Calculated properties

the reaction Rh(MeCp)(chd)* → Rh(chd)* + (MeCp)* on Rh(111) precovered with 1.3 (MeCp) per nm², 1.57 nm² cell, chd: 1,3-cyclohexadiene by rev-vdW-DF2 (remark: the saddle is mainly another motion than the bond's breaking) → TS Rh···C distance (bond cleavage) 2.27 angstrom, imaginary frequency of the transition state (magnitude, rigid slab) 43 cm^-1, q_Bader(ads) at the TS -0.03 e, zero-point energy correction to the forward activation energy -0.08 eV